| Compound | Symmetry | Functional | Result |
|---|---|---|---|
| ScP2O7 | P21 | r²SCAN | dE_g/dP 13.4 meV/GPa; calculated dE_g/d ln V -0.65 eV; calculated dE_g^dir/d ln V 0.09 eV; d ln M/d ln V 0.08; B 48.9 GPa |
| LiCN (lithium cyanide) | #62 | r²SCAN | dE_g/dP -888 meV/GPa; calculated dE_g/d ln V 5.04 eV; calculated dE_g^dir/d ln V 5.04 eV; B 5.7 GPa |